* Ti6SeS5 (No. 187), +0.75% isotropic strain within the (0001) plane: PET-OMat-S (machine-learned potential) ΔE vs. the undeformed cell 0.915 meV per atom, mean biaxial stress (tension positive) 1.240 GPa
* ordered Ga0.5Al0.5P (No. 156), [11-20] axis strained uniaxially by -3%: PBE+D3(BJ) ΔE vs. the undeformed cell 8.031 meV per atom, uniaxial stress σ (positive in tension) -4.235 GPa
* wurtzite AlN (P63mc), +1.2% uniaxial strain along [0001]: DFT (PBEsol) ΔE vs. the undeformed cell 1.445 meV per atom, uniaxial stress σ (positive in tension) 3.834 GPa
* spinel ZnCr2Se4, [111] axis strained uniaxially by -0.8%: SevenNet-0 (machine-learned potential) ΔE vs. the undeformed cell 0.293 meV per atom, uniaxial stress σ (positive in tension) -0.547 GPa